Task: estimate the r2SCAN+rVV10 result for NiCu2 (space group #189).
Answer: density of states N(E) averaged over approximately EF ± 0.2 eV 0.589 states/eV per atom

Task: estimate the PBEsol+DMFT result for MnGaGe (space group #129).
Answer: highest long-lived on-site d-electron moment in the paramagnetic (PM) phase 2.416 μ_B and largest instantaneous d-shell magnetic moment 2.905 μ_B

Task: estimate the r2SCAN+D3(BJ)-ATM result for Zr2N2O (space group I4/mmm).
Answer: calculated bandgap energy 2.0 eV

Q: What does HSE06 give for BaMgZnGa2 (space group #119) (+2% uniaxial strain parallel to [110])?
A: The frequency of the lowest Γ-point optical mode (negative values denote imaginary frequencies) is 82.28 cm^-1.